Calculated properties

## monoclinic CdPb3Sn2Se4Te2 (C2)
r2SCAN results
remark: doubtful: the cell and its end members may not have kept one structure
energy of mixing from Pb2SnSe2Te and Cd2SnSe2Te in the Immm structure: 5.061 meV/atom